formula & space group & case & method & remark & in-plane normal stress (along [1-10], at the highest stress, positive in tension) [GPa] & in-plane normal stress (perpendicular to [1-10] in the plane, at the highest stress, positive in tension) [GPa] & shortest Co-Al distance (among the unstrained crystal's neighbours, at the highest stress) [Å] & longest Co-Al distance (among the unstrained crystal's neighbours, at the highest stress) [Å] & shortest Co-Co distance (among the unstrained crystal's neighbours, at the highest stress) [Å] & longest Co-Co distance (among the unstrained crystal's neighbours, at the highest stress) [Å] \\
\hline
CoAl (cobalt aluminide) & Pm-3m & biaxial tension, ε$_{xx}$ = ε$_{yy}$, σ$_{zz}$ = 0, z ⊥ (111) & r²SCAN & run without spin, though a magnetic state lies lower at the highest stress & 37.2 & 37.2 & 2.34 & 2.87 & 3.17 & 3.17 \\